| Formula | Space group | System | Method | Remark | Result | observed |
|---|---|---|---|---|---|---|
| ZrNb3Fe8 | R3m, no. 160 | - | GAM | - | density of states within about 0.4 eV of the Fermi level 0.989 states/eV per atom; spin polarisation near the Fermi level 24.20 %; largest spin moment on one atom 2.502 μB | - |
| Cd2HgS3 | P3m1, no. 156 | neutral Hg_{Cd} center (site 2 of 2), supercell size: 24 atoms | HSE06@PBE | - | calculated widest gap near the Fermi level 1.186 eV; calculated gap between filled and empty levels 1.186 eV | - |
| Mn2FeNi | I-4m2, no. 119 | - | r2SCAN | doubtful; without LO-TO splitting | highest zone-center phonon frequency 298 cm⁻¹ | - |
| ordered In0.2Ga0.6Al0.2P | Cm, no. 8 | - | PET-OMat-S (machine-learned potential) | - | shear modulus (Hill average) 43.57 GPa; Young's modulus (Hill average) 109.0 GPa; Poisson's ratio (Hill average) 0.251; Vickers hardness (empirical estimate) 6.578 GPa; longitudinal speed of sound in a polycrystal 5.839 km/s; transverse speed of sound in a polycrystal 3.369 km/s | - |
| MoMnGaC | P-3m1 | (11-20) surface, 5.9 Å film | PBEsol | - | net magnetic moment 0.56 μB per atom | - |
| La2CoPtGe4 | Amm2 | (010) surface, 10.7 Å film | HSE06 | - | calculated band gap 0.00 eV | - |
| NbWIr3Co3 | Amm2, no. 38 | Rh_{Ir} center (site 1 of 2), 1 in every 12 substituted | PBEsol+DMFT | - | largest lasting moment of a d shell in the paramagnet 0.337 μB; largest instantaneous moment of a d shell 1.716 μB | - |
| monoclinic Pt3Si | - | Mn_{Si} center, 1 in every 8 substituted | PBEsol | - | substitution energy 1.62 eV | - |
| GeS2 | Fdd2, no. 43 | Mg_{Ge} center (site 1 of 2), 1 in every 12 substituted | HSE06 | - | calculated widest gap near the Fermi level 1.985 eV; calculated gap between filled and empty levels 1.385 eV; net spin moment of the cell 2 μB; largest spin moment on one atom 0.321 μB | undoped GeS2 (phase not stated): band gap 3.4 eV |
| Hf6C5O (010) | C2/m, no. 12 | 9.8 Å thick film | r2SCAN | - | work function 3.64 eV | - |
| TaNbCo5Ni | P4/mmm, no. 123 | - | r2SCAN | doubtful: a missing or small moment may come from starting with too little spin, or none | lattice constant a 3.629 Å; lattice constant c 7.118 Å | - |
| SrAg2GeS4 | I222 | - | EV93 | - | median energy of the optical transitions 5.932 eV | - |
| Mg2ScPd | Cmcm, no. 63 | Ti_{Sc} center, 1 in every 6 substituted | MS-PBEl | - | substitution energy 1.25 eV | - |
| CdZn4Se4Te | Imm2 | (010) surface, 4.1 Å film | r2SCAN+D3(BJ) | doubtful: it includes the strain energy of another functional's geometry | surface energy 0.42 J/m² | - |
| ordered SnTe0.25S1.75 | P3m1, no. 156 | 2D sheet, thickness 1 layer | PET-OMat-S+D3(BJ) (machine-learned potential) | - | cleavage energy 0.31 J/m² | - |
| MnZnFe4O8 | F-43m | - | PBEsol | - | lattice constant a 8.092 Å | - |